{"formula": "MgHg2SeTe2", "sg": "P3m1", "case": "+2.25% shear strain between [0001] and [11-20]", "xc": "r2SCAN", "mean distance to the nearest neighbour [Å]": 2.715, "shortest distance from Te to its first shell of neighbours [Å]": 2.778, "longest distance from Te to its first shell of neighbours [Å]": 2.838}
{"formula": "CdCrF4", "sg": "No. 140", "case": "applied [110]–[001] shear of +3%", "xc": "PBE", "mean distance to the nearest neighbour [Å]": 2.045, "shortest distance from Cr to its first shell of neighbours [Å]": 1.970, "longest distance from Cr to its first shell of neighbours [Å]": 1.998}
{"formula": "B2In2N3P", "sg": "No. 156", "case": "constrained to the Ga2B2N3P lattice", "xc": "PBE+D3(BJ)", "mean distance to the nearest neighbour [Å]": 1.969, "mean distance from the In site to its first shell of neighbours [Å]": 2.490}
{"formula": "S3SeZr2", "case": "two-dimensional (2D) nanosheet", "xc": "PBEsol", "mean distance to the nearest neighbour [Å]": 2.562, "height between the outermost atoms [Å]": 3.066, "lattice constant a [Å]": 3.657, "lattice constant b [Å]": 6.323, "mean distance from the Zr site to its 6 nearest neighbours [Å]": 2.579}